Within r2SCAN+rVV10, harmonic, Pb7PtI16 in P-1 (element: Pt) is found to have a lowest zone-center optical phonon frequency from r2SCAN (imaginary modes shown as negative) of 16 cm^-1, a frequency of the top phonon branch at Γ at the r2SCAN level, ignoring LO-TO splitting of 173 cm^-1, a lowest cell-doubling phonon frequency (r2SCAN, negative if imaginary) of 10 cm^-1, a largest imaginary phonon frequency (r2SCAN, given as negative, 0 if none) of 0 cm^-1, an upper limit of the r2SCAN phonon spectrum of 174 cm^-1 and a first moment of the normalized r2SCAN phonon density of states of 70 cm^-1. Within r2SCAN+rVV10, the (110) face of chromium uranium oxide (Cr2UO9) in P-1 is found to have a semilocal ionization energy of 8.48 eV and an electron affinity Eea calculated with a semilocal XC functional of 6.39 eV. Within DFT (r2SCAN), Cs3BeF5 in I4/mcm is found to have a net magnetization of 0.00 μB per atom. Ge1 Rb2 S3 in C2/m was studied in hybrid DFT (HSE06), where its calculated electronic band gap equals 3.39 eV. the Rh-Cu-Au compound RhCu6Au in Immm was studied in DFT (r2SCAN), where its average volume per atom equals 12.7 Å^3/atom. The (100) surface of NbRhSb in Pnma was studied in r2SCAN+rVV10, where its electron work function equals 3.64 eV. Within DFT (r2SCAN), lutetium oxysulfate in I-42m is found to have a net magnetization of 0.00 μB per atom. The (10-11) face of mercury zinc fluoride (HgZn2F6) in P-31m was studied in HSE06, with the vacuum from r2SCAN+rVV10, where its HSE06 ionisation potential (IP) equals 9.47 eV and its hybrid-functional (HSE06) electron affinity at the most stable facet equals 5.39 eV. Within r2SCAN with independent particles and HSE06's gap, at long wavelengths, B1 Ca3 N3 in P4/mmm (gap: HSE06, wavelength: 589, thickness: 500) is found to have a n(0) (IPA) of 2.20 and a long-wavelength birefringence in the independent-particle approximation of 0.415. Within PBEsol, Si: silicon with 3 B, 1 N and 1 H added, and 3 Si removed, in charge state −2, structure fc4e86 is found to have an E − E_start of -1.92 eV. Within DFT (r2SCAN), rubidium yttrium fluoride (Rb3YF6) in P21/c is found to have a calculated direct gap Eg^dir of 7.21 eV. thallium copper selenide (TlCu3Se2) in C2/m was studied in DFT (r2SCAN), where its net magnetization equals 0.00 μB per atom. Within DFT (r2SCAN), the (20-1) surface of Nb3Ru2CuSn3 in Cc (remark: may be polar) is found to have a surface energy per unit area of 1.93 J m-2. titanium molybdenum sulfide (Ti2Mo5S13) in R3 was studied in DFT (r2SCAN), where its density equals 4.56 g cm⁻³, its E_coh equals 4.88 eV/atom and its density of states at the Fermi level equals 0.202 per eV per atom. Within DFT (r2SCAN), the Ba-Sr-Pa-Ir compound BaSrPa2Ir4 in P21/m is found to have a density of 12.25 g cm⁻³, a formation energy ΔEcp relative to the most competing phases of 44 meV/atom, an E_coh of 6.29 eV/atom and a density of states at the Fermi level of 0.78 per eV per atom. Within DFT (r2SCAN), cesium lithium tungstate in I-4 is found to have a heat of formation of -2.43 eV/atom. thallium iridium sulfide (TlIrS2) in R-3m was studied in r2SCAN+rVV10, where its density equals 9.49 g cm⁻³, its formation energy ΔEcp relative to the most competing phases equals 39 meV/atom and its E_coh equals 4.47 eV/atom. silver copper mercury iodide (AgCuHgI4) in I-4 was studied in DFT (r2SCAN), where its net magnetization equals 0.00 μB per atom. The (001) surface of Ba2CuSi in Pmmn was studied in DFT (r2SCAN), where its electron work function equals 2.19 eV. W3ReSiP5 in Cm was studied in DFT (r2SCAN), where its average volume per atom equals 15.2 Å^3/atom. beryllium cobalt oxide (BeCo2O4) in P63mc was studied in DFT (r2SCAN), where its heat of formation equals -1.79 eV/atom. Within DFT (r2SCAN), the (201) surface of BaNiSi in Pnma (no spin) is found to have a surface energy per unit area of 0.71 J m-2. lithium nickel nitride (LiNiN) in P-6m2 was studied in r2SCAN+rVV10, where its average volume per atom equals 12.4 Å^3/atom. Within PBE-D3, ITW-framework SiO2 with 0 bridging CF2 groups is found to have a bulk modulus of 14.9 GPa, a static dielectric constant of 3.41 and a H2O binding energy of 35.1 kJ/mol.